Calculations on a ligand-transfer intermediate in the gas-phase reaction ReCl5 + Al(CH3)3 → Re(CH3)Cl4 + Al(CH3)2Cl (spin triplet, original bonds retained alongside the new ones) with PBE0-D3(BJ)//ωB97X-D3(BJ) (remark: not checked against measurements; strong spin-orbit coupling is left out) yield a ΔH(298 K) relative to separated reactants of -100.4 kJ mol⁻¹. Calculations on antipolar orthorhombic (Pbca) Hf0.5Zr0.5O2 with La on 6.25% of the cation sites and Ta on 6.25% of the cation sites (clamped to the polar phase's (001) plane at +2% biaxial strain, in its own lowest orientation, one quasi-random Hf14Zr14La2Ta2O64 cell) with HSE06 on r2SCAN+rVV10 geometries (remark: not checked against measurements) yield a theoretical bandgap (counting any defect levels) of 5.05 eV. With r2SCAN+rVV10, we obtain for H_Se in paraguanajuatite (Bi2Se3) (6c Wyckoff site, 3 Bi neighbors, mean distance 2.85 Å) a shortest H–Bi bond length, q = +1 of 2.11 Å and a H off-site displacement, q = +1 of 1.07 Å. With LAK on r2SCAN geometries, we obtain for an O atom (bonded to 1 In and 3 Zn; 2.90 Å from the defect) at an O vacancy (charge 0; the missing O was bonded to 2 In and 2 Zn; nearest metals In at 1.5 Å, Zn at 2.0 Å, In at 2.5 Å, Zn at 2.5 Å and Zn at 3.3 Å) in In-Zn-O in the amorphous phase (In:Zn at. ratio 1:5) (remark: such values missed their lab check; a learned potential made the glass; includes a lasting rearrangement of the glass) a ¹⁷O quadrupole coupling constant (C_Q) of -2.87 MHz. With ωB97M-V/SMD//B3LYP-D4, we obtain for the aqueous cleavage of the Si-Ge bond of SiH2(OH)-GeH3 (a cluster model of SiGe) by water (helped by NH3) (3 further explicit waters, etchant at 1 mol/L, associative path) (remark: this method missed its lab check; ωB97M-V's barriers for Ge and SiGe are far above those from measured etch rates) a ΔE‡_elec(gas) contribution to ΔG‡ (25 °C) of -26.4 kJ mol⁻¹, a ΔΔG‡_solv (continuum model, 25 °C) of 19.6 kJ mol⁻¹, a zero-point vibrational energy (ZPVE) contribution to the Gibbs energy of activation at 25 °C of 1.9 kJ mol⁻¹, a thermal correction to ΔH‡ at 25 °C (ZPE not included) of -1.8 kJ mol⁻¹ and an entropic contribution (−TΔS‡) to the Gibbs free energy of activation at 25 °C of 55.8 kJ mol⁻¹. Calculations on HF-adsorbed rutile SnO2(110) (surface density 7.0 HF nm⁻², no preadsorbed species) (cell area 1.29 nm²) with r2SCAN+rVV10 (remark: sensitive to the slab's thickness) yield a number of broken back bonds per cell of 0. With r2SCAN with half a core hole, we obtain for an O atom (neighbours In at 2.09 Å (which has 4 O), In at 2.12 Å (5 O), Zn at 2.17 Å (4 O), In at 2.18 Å (5 O); 2.32 Å from the defect) at an O vacancy (charge +2; the missing O was bonded to 2 In, 1 Ga and 1 Zn; nearest metals Ga at 2.1 Å, Zn at 2.4 Å, In at 2.4 Å, In at 2.7 Å and Ga at 3.0 Å) in amorphous InGaZnO_x (In/Ga/Zn molar ratio 2/1/2) (remark: such values missed their lab check; a learned potential made the glass; includes a lasting rearrangement of the glass) a chemical shift of the O K absorption edge onset vs. the same atom with the defect absent of 0.31 eV and a change in oxygen K-edge X-ray absorption centroid energy from that of the same atom without the defect of -0.40 eV. Calculations on an O atom (neighbours In at 2.06 Å (which has 5 O), In at 2.10 Å (6 O), In at 2.15 Å (6 O), In at 2.23 Å (5 O)) in amorphous InGaZnO_x (In/Ga/Zn molar ratio 4/1/1) (defect-free quenched configuration #6, spectral broadening 1 eV, measured ZnO peak used as the energy calibration standard) with LAK with a full core hole on r2SCAN geometries (remark: not checked against measurements; a learned potential made the glass) yield a X-ray absorption cross-section σ at O K-edge peak 1 of 3 of 1.03 Mb, an O K-edge absorption cross section at the 2nd of 3 peaks of 0.88 Mb and a photoabsorption cross-section σ at the 3rd of 3 O K-edge peaks of 0.32 Mb.